DFT results

Mo₃WS₈ (Cm, monoclinic), -2% uniaxial strain parallel to [010]; PBE+D3(BJ); lattice parameter along the a axis: 12.19 Å; b lattice parameter: 3.090 Å; cell length c: 10.97 Å; D_calc: 5.921 g/cm³; mean NN distance: 2.391 Å; shortest W–neighbor distance in the first coordination shell: 2.394 Å
In₁₁Co₆Er₅ (Cmmm, orthorhombic); DFT-PBE; lattice parameter along the a axis: 14.52 Å; b lattice parameter: 14.53 Å; cell length c: 4.283 Å